HSE run on O vacancy with added Cl near the interface of orthorhombic HfO2(100) on amorphous SiO2, d = 0.3 Å from interface 1, in the o-HfO2 region (remark: one site in one model; the passivant doesn't stay bonded at the defect; includes a wider rearrangement of the stack; its depth differs with its charge; this method missed its lab check) finished: transition level above valence band of orthorhombic HfO2 (+3/+1) = 1.54 eV